At the SevenNet-0 (machine-learned potential) level, GaAl₃P₂Bi₂ (space group R3m) shows an elastic stiffness constant C44 of 16.33 GPa, an isotropic Poisson ratio (VRH) of 0.329, a longitudinal acoustic velocity (polycrystalline average) of 3.712 km/s, a polycrystalline shear wave velocity of 1.875 km/s and a θ_D^el of 210.1 K.

According to r2SCAN, Sc3RuAg2 (space group P4/mmm) has a theoretical density of 6.694 g/cm³, an average distance from each atom to its closest neighbor of 2.861 Å, a lattice parameter a of 3.284 Å, a cell length c of 10.39 Å and an average distance from the Ag site to its 14 nearest neighbors of 3.132 Å.

According to PBEsol, ScCa₂O₃Cl (space group P4/nmm) has a frequency of the lowest Γ-point optical mode (negative values denote imaginary frequencies) of -118.1 cm⁻¹, a mean electronic dielectric constant ε_∞ of 3.999, a long-wavelength index of refraction (isotropic average) of 2.000 and a double refraction (n_e − n_o) of -0.003.

At the r2SCAN level, intermetallic TaVNi₆ (space group Cmmm) (uniaxial [100] strain of +3%, laterally clamped) shows a density of states within about 0.2 eV of the Fermi energy of 0.537 states/eV per atom, an energy difference ΔE with respect to the unstrained lattice of 12.34 meV atom⁻¹ and a uniaxial normal stress (compression negative) of 11.03 GPa.

According to PET-OMAD-S (machine-learned potential), the potassium cesium magnesium arsenide KCsMg₂As₂ (space group P4mm) has an elastic stiffness constant C44 of 9.63 GPa, an isotropic Poisson ratio (VRH) of 0.218, a longitudinal acoustic velocity (polycrystalline average) of 3.364 km/s, a polycrystalline shear wave velocity of 2.020 km/s and a θ_D^el of 217.4 K.

At the PBEsol level, In₂B₂As₃Sb (space group Cm) shows a bulk modulus of 65 GPa.

According to PBEsol, γ-TaNO (ε_biax = +2.4% in the (100) plane, all other strains zero) has a static relative permittivity of 51.8.

According to r2SCAN+SOC, Na2AgF3 (space group Immm) has a cell volume per atom of 13.2 Å³/atom.

At the HSE06 level, BiCaO₂I (space group I4mm) (constrained to the PbBiO₂I lattice) shows a calculated minimum vertical band gap of 2.869 eV and a median ħω of optical transitions of 7.250 eV.

At the mBEEF level, BaSr3Pd (space group Pm-3m) shows a ΔH_f of -0.30 eV/atom.

At the PBEsol level, the cesium sodium lithium selenide Cs₂NaLiSe₂ (space group P4̄m2) shows a maximum phonon frequency at Γ (simulation cell) of 276.4 cm⁻¹.

According to vdW-DF2, MgBaAsBr (space group P4/nmm) has a θ_D^el of 182.3 K.

At the HSE06 level, Ag₂LiSbS₄ (space group I4̄) shows a calculated bandgap energy of 2.02 eV.

At the r2SCAN level, the hafnium tantalum titanium silicide HfTaTiSi₆ (space group P2) shows a density of states within about 0.2 eV of the Fermi energy of 0.261 states/eV per atom.

At the r2SCAN+rVV10 level, ZnAs₂ (zinc diarsenide) (space group I4₁22) shows a ΔH_f of -0.13 eV/atom. In experiments on ZnAs2 (P21/c), the formation enthalpy is -7.6 kcal/mol (298 K).

According to PBEsol, MoWSe2Te2 (space group P-6m2) has a harmonic average of the effective mass of holes over crystal directions of 0.907 m0.

At the rVV10 level, MoZrSe₃Te (space group P3m1) (remark: without LO-TO splitting) shows a highest phonon wavenumber at q = 0 (without LO–TO splitting) of 305 cm⁻¹.

At the rev-vdW-DF2 level, intermetallic Fe₂Ni₃Au (space group P4/mmm) shows a net spin moment of 1.16 μB per atom.

At the MGGAC level, ZrTeS₄ (space group P2/m) (remark: doubtful) shows a CBM effective mass of 0.39 m0.

According to HSE06, the cesium potassium gold phosphide CsKAuP (space group Ama2) (remark: doubtful: it includes the strain energy of another functional's geometry) has a ΔH_f of -0.47 eV/atom.

According to HSE06, In₃GaSb₃As (space group Pmm2) has a ΔH_f of -0.24 eV/atom.

At the r2SCAN+D3(BJ) level, TiSSe (space group P3m1) shows a theoretical density of 4.307 g/cm³, an average distance from each atom to its closest neighbor of 2.472 Å, a lattice parameter a of 3.465 Å, a cell length c of 17.68 Å and an average distance from the Ti site to its 6 nearest neighbors of 2.481 Å.

According to HSE06, MoRb₂Cl₄Br₂ (space group I4/mmm) has a calculated bandgap energy of 1.38 eV.

According to r2SCAN+D3(BJ), GaInBP₃ (space group P3m1) (-3% [0001] uniaxial strain) has an energy difference ΔE with respect to the unstrained lattice of 11.32 meV atom⁻¹ and a uniaxial normal stress (compression negative) of -6.261 GPa.